DFT results

Q: What does r2SCAN+SOC give for Cd substituting for Ag in Au2AgSn in P4/mmm (1 in 8) (remark: doubtful: it includes the strain energy of another functional's geometry)?
A: The substitution energy is -0.18 eV.

Task: estimate the r2SCAN+D3(BJ) result for the point defect Bi_Sn in monoclinic SnCaBa2Se4 in P2/m, No. 10 (substitution level 1/4) (remark: doubtful: it includes the strain energy of another functional's geometry).
Answer: substitution energy 1.15 eV

Task: estimate the DFT-r2SCAN result for tetragonal Co2CaBaO5 in P4/mmm, No. 123.
Answer: volume 12.3 Å³ per atom

Q: What does PET-OMAD-S (machine-learned potential) give for W5Si3-type pentavanadium trisilicide?
A: The energy of formation is -0.64 eV per atom.
When V5Si3 (I4/mcm) is measured, the formation enthalpy is -400 kJ/mol (298 K).

Task: estimate the rev-vdW-DF2 result for the point defect Al_Ir× (11-fold site) in rhombohedral Al4Ir3 in R-3m, No. 166 (28 atoms per supercell).
Answer: density of states within about 0.4 eV of the Fermi level 0.290 states/eV per atom

Q: What does mTASK give for the point defect Zn_Sn in cubic SnTi3 in Pm-3m, No. 221 (25% Zn doping)?
A: The density of states within about 0.4 eV of the Fermi level is 1.058 states/eV per atom.

Q: What does DFT-PBEsol give for the (100) face of orthorhombic Zn4CdS3Te2 in Imm2, No. 44 (thickness t = 8.1 Å)?
A: The electron affinity is 3.83 eV.

Q: What does DFT-r2SCAN give for Hf substituting for Ta (site 3 of 4) in Ta4NbN5 in Cm (1 in 12)?
A: The lattice constant a is 12.62 Å, the lattice constant b is 2.948 Å, the lattice constant c is 5.866 Å, the mean distance from the doped site to its 6 nearest neighbours is 2.259 Å and the change in volume per atom is 0.654 %.

Task: estimate the r2SCAN+D3(BJ) result for Sb substituting for Se (site 2 of 3) in TaW3S2Se6 in P-6m2 (16.7% Sb).
Answer: density of states within about 0.4 eV of the Fermi level 0.352 states/eV per atom

Q: What does DFT-r2SCAN give for orthorhombic Ga3Fe2Mn in Cmmm, No. 65?
A: The density of states within about 0.4 eV of the Fermi level is 0.391 states/eV per atom and the largest spin moment on one atom is 3.340 μB.

Task: estimate the DFT-HSE06 result for the point defect Na_Ca (5-fold site) in rhombohedral Au2Ca4Ge in R-3m, No. 166 (25% Na doping) (remark: doubtful: the average over energy may be far from the value at the Fermi level itself, and can even change the other way).
Answer: density of states within about 0.4 eV of the Fermi level 0.319 states/eV per atom

Task: estimate the vdW-DF-cx result for the (110) face of orthorhombic PtSr2H6 in Cmce, No. 64 (thickness t = 7.7 Å).
Answer: electron affinity 1.68 eV

Task: estimate the SevenNet-0 (machine-learned potential) result for Sc2TaNbO8 in I-4.
Answer: highest zone-centre vibration of the computed cell 767.7 cm⁻¹

Task: estimate the DFT-PBEsol result for tetragonal Sn6InNi4 in I-42m, No. 121.
Answer: energy of formation -0.16 eV per atom

Task: estimate the DFT-HSE06 result for monoclinic rubidium ozonide in P2_1/c, No. 14.
Answer: calculated band gap 0.00 eV

Task: estimate the SCAN+rVV10 result for the point defect S_B in tetragonal Ir4YB4 in P4_2/n, No. 86 (substitution level 1/16) (remark: doubtful: it includes the strain energy of another functional's geometry).
Answer: substitution energy 1.16 eV